Simulation summary

When (111) cleavage with As replacing Al atoms at the fracture plane in cubic Al (aluminum) (space group Fm-3m, no. 225) (3.63 As atoms/nm² (1 per 4 primitive surface cells), charge-neutral supercell, cleaved between atomic layers 2.30 Å apart) is calculated with r2SCAN+rVV10 on r2SCAN geometries (remark: the same calculation in r2SCAN missed its lab check), the change in relaxed work of separation per As atom (bulk-to-surface segregation energy, negative if embrittling) is -0.82 eV and the relative shift of the relaxed separation work from the pure-crystal value is -21.8 %.